Calculated properties

formula & space group & theory & remark & result \\
\hline
CsCr2OS2 & P4/mmm & r2SCAN & - & highest magnetic moment on any atom 2.61 Bohr magnetons; saturation magnetization 0.00 T; spin polarization ratio at the Fermi energy (absolute value) 0.0 %; energy gain of the FM state over the most stable alternative spin configuration -104 meV per magnetic atom \\
cubic ZrMoRu$_{2}$ & Fm$\bar{3}$m & r2SCAN & - & highest magnetic moment on any atom 0.52 Bohr magnetons; saturation magnetization 0.25 T; spin polarization ratio at the Fermi energy (absolute value) 61 %; energy gain of the FM state over the most stable alternative spin configuration 17 meV per magnetic atom \\
orthorhombic Ca$_{7}$Fe$_{2}$O$_{9}$ & Imm2 & r2SCAN+U & - & highest magnetic moment on any atom 3.31 Bohr magnetons; saturation magnetization 0.00 T; energy gain of the FM state over the most stable alternative spin configuration -56 meV per magnetic atom \\
RbEuAs2O7 & R3 & r2SCAN & the magnetic order is undecided & highest magnetic moment on any atom 5.93 Bohr magnetons; saturation magnetization 0.35 T; energy gain of the FM state over the most stable alternative spin configuration 0.0 meV per magnetic atom \\